Simulation summary

Calculations on a single Cu adatom at a close-packed step, with Ag in every second site of its edge, of Cu(100) with transition-state theory on r2SCAN+rVV10 (remark: this method missed its lab check on barriers; the adatom is metastable, as it's lower once it enters or rearranges the surface; the added element's arrangement is assumed) yield a rate constant k(25 °C) per path for hops along the step's lower edge of 17000 s⁻¹, a rate constant k(100 °C) per path for hops along the step's lower edge of 800000 s⁻¹, a rate constant k(250 °C) per path for hops along the step's lower edge of 6.4e+07 s⁻¹ and a rate constant k(400 °C) per path for hops along the step's lower edge of 7.3e+08 s⁻¹. Calculations on an Mo adatom at a close-packed step on Mo(110) with Ag at alternate step-edge sites with transition-state theory on RPBE with r2SCAN+rVV10's prefactor (remark: the same calculation in r2SCAN+rVV10 missed its lab check on barriers; the adatom is metastable, as it's lower once it enters or rearranges the surface; the added element's arrangement is assumed) yield a rate constant k(25 °C) per path for hops along the step's lower edge of 0.069 s⁻¹, a rate constant k(100 °C) per path for hops along the step's lower edge of 35 s⁻¹, a rate constant k(250 °C) per path for hops along the step's lower edge of 42000 s⁻¹ and a rate constant k(400 °C) per path for hops along the step's lower edge of 2.2e+06 s⁻¹. With transition-state theory on PBEsol with r2SCAN+rVV10's prefactor, we obtain for a lone iridium adatom at a B step on Ir(111) whose edge has aluminum in every second site (remark: the same calculation in r2SCAN+rVV10 missed its lab check on barriers; the adatom is metastable, as it's lower once it enters or rearranges the surface; the added element's arrangement is assumed) a rate constant k(25 °C) per path for hops along the step's lower edge of 0.0063 s⁻¹, a rate constant k(100 °C) per path for hops along the step's lower edge of 4.9 s⁻¹, a rate constant k(250 °C) per path for hops along the step's lower edge of 9500 s⁻¹ and a rate constant k(400 °C) per path for hops along the step's lower edge of 640000 s⁻¹. With transition-state theory on r2SCAN+rVV10 with PBEsol's prefactor, we obtain for a lone rhodium adatom at an A step on Rh(111) whose edge has tantalum in every second site (remark: this method missed its lab check on barriers; the program warned about an electronic state; the slab's magnetism may be an artefact; the added element's arrangement is assumed) a rate constant k(25 °C) per path for hops along the step's lower edge of 5.1e-05 s⁻¹, a rate constant k(100 °C) per path for hops along the step's lower edge of 0.13 s⁻¹, a rate constant k(250 °C) per path for hops along the step's lower edge of 960 s⁻¹ and a rate constant k(400 °C) per path for hops along the step's lower edge of 130000 s⁻¹.